Simulation summary

compound & symmetry & case & method & mean distance to the nearest neighbour [Å] & distance between the film's outermost nuclei [Å] & shortest distance between two atoms [Å] \\
\hline
As3 Ga1 In4 Sb2 & R3m, No. 160 & (11-20) facet, 8.7 Å film & r2SCAN meta-GGA & 2.623 & 7.717 & 2.465 \\